DFT results

[DFT-r2SCAN] AlN in P63mc, ordered alloy with B on 1 of 8 Al sites, wurtzite structure, neutral Al7BN8 cell of symmetry P3m1, in shear on (10-10) along [-12-10], other stresses relaxed: distance between the B-N neighbours that the load stretches most (at 12.1% shear strain) = 1.840 Å, distance between the B-N neighbours that the load stretches most (at 12.6% shear strain) = 1.919 Å